{"compound": "Re1 S4 W1", "space_group": "P-6m2", "method": "rev-vdW-DF2", "DOS within ~0.2 eV of E_F [states/eV per atom]": 0.545, "spin polarization ratio near the Fermi energy [%]": 15.16, "largest atomic spin magnetic moment [μB]": 0.398}
{"compound": "Hf2 K1 O6 Y1", "space_group": "P4/mmm", "method": "PBEsol", "volume per atom [Å^3/atom]": 13}